| Crystal | Symmetry | Functional | Remark | Energy of mixing from BaTe3 and BaS3 in the P-421m structure [meV/atom] |
|---|---|---|---|---|
| BaTeS2 | P-421m | r²SCAN | doubtful: the cell and its end members may not have kept one structure | -49.66 |